Computed values

Rh2Pt4Si3 (space group I4/mmm), (001) surface by the study of adsorption in HSE06 (starting from r2SCAN's structures) -> adsorption energy E_ads of H at the HSE06 level -0.47 eV, adsorption energy E_ads of S at the HSE06 level -0.86 eV, E_ads(H) − E_ads(S) (HSE06) 0.39 eV
HfZrO4 (space group P-4m2) by r2SCAN -> energy gain upon hole self-trapping 0.70 eV, position of the hole polaron level relative to the valence band edge 2.46 eV
Mn₂SnO₆ (space group P3̄1m) by r2SCAN -> mean atomic volume 10.0 Å3/atom
CsNi16Al10Te2 (space group P4/mmm) by r2SCAN -> shear modulus G 44 GPa, elastic modulus (E) 115 GPa
MgNiP₂S₆ (space group P2₁) by r2SCAN+rVV10 -> shear modulus G 22 GPa, elastic modulus (E) 53 GPa
Y₃Ge₈ (space group Immm), (116) facet by r2SCAN -> work function Φ 3.89 eV
In₂VO₄(AsO₄) (space group Pmma) by r2SCAN -> shear modulus G 45 GPa, elastic modulus (E) 116 GPa
CdIn₂N₂ (space group P6₃/mmc), (0001) facet by r2SCAN -> surface energy 1.31 J m-2
TiSn₄O₁₀ (space group P1̄) by HSE06 -> calculated band gap 3.70 eV
Mo₄SiB₄ (space group C2), ISPIN = 1 by r2SCAN -> crystallographic density Dx 8.01 g/cm3, E_coh per atom 6.18 eV atom⁻¹, N(EF) 0.331 per eV per atom
Sr6GeAsN2 (space group Pmn21) by r2SCAN -> E_form -0.87 eV atom⁻¹
Mg₂₂SnTe₂₄ (space group Amm2) by HSE06 -> calculated band gap 1.59 eV
LiHF2 (space group R-3m) by r2SCAN -> crystallographic density Dx 2.30 g/cm3, ΔE vs. competing phases -19 meV atom⁻¹, E_coh per atom 3.88 eV atom⁻¹ [experimental value: density = 2.22 g/cm³]
La₅ThAlGe₅ (space group P2₁/m), (001) facet by PBEsol -> work function Φ 2.43 eV
CdZn₂I₅ (space group C2/m), neutral Cd vacancy (V(Cd)) by r2SCAN+rVV10 -> net magnetic moment of the vacancy supercell relative to the pristine supercell 0.00 μ_B
ordered In₀.₈Ga₀.₂As (space group I4̄), (120) facet by r2SCAN+rVV10 -> ionisation energy 5.11 eV